crystal  symmetry  functional  remark  formation energy [eV atom⁻¹]
LuInO3  R-3c  DFT-PBEsol  doubtful: it includes the strain energy of another functional's geometry  -2.47
InGaNSb  P3m1  PBE+D4  -  0.10
HfTi5N6  P2/m  DFT-PBEsol  -  -1.94
silver indium sulfide  R-3m  DFT-PBEsol  -  -0.39